Calculated properties

Task: estimate the r2SCAN result for the monoclinic lead titanate (0 1 0) surface [C2/m, no. 12] (film 7.6 angstroms in thickness).
Answer: mean distance to the nearest neighbour 1.921 Å, distance between the film's outermost nuclei 6.336 Å and shortest distance between two atoms 1.787 Å

Q: What does r2SCAN+D3(BJ) give for the (110) surface of ScPdIn2 [C2/m] (11.2 Å film) (remark: doubtful: it includes the strain energy of another functional's geometry)?
A: The surface energy is 1.34 J/m2.